Calculated properties

Task: estimate the optB86b-vdW result for a bilayer of α-In2Se3 (fourfold side down) on α-In2Se3 (fourfold side up) in AcBbA BcCaB stacking (under a vertical pressure of 1 GPa, sites lettered from the bottom, anions in capitals) (remark: not checked against measurements; a layer's own planes slip at some shifts, so it may keep its form only by symmetry; sensitive to the choice of valence shells).
Answer: vdW gap d_vdW (atomic plane to atomic plane) 2.849 Å

Q: What does transition-state theory on RPBE give for a single Cu adatom on Co(0001) with Bi in a quarter of its top layer (remark: not checked against measurements; the adatom is metastable, as it's lower once it enters or rearranges the surface; the added element's arrangement is assumed)?
A: The per-path rate constant for hopping in the lowest-barrier direction at 25 °C is 180000 s⁻¹, the per-path rate constant for hopping in the lowest-barrier direction at 100 °C is 4.6e+06 s⁻¹, the per-path rate constant for hopping in the lowest-barrier direction at 250 °C is 1.9e+08 s⁻¹ and the per-path rate constant for hopping in the lowest-barrier direction at 400 °C is 1.5e+09 s⁻¹.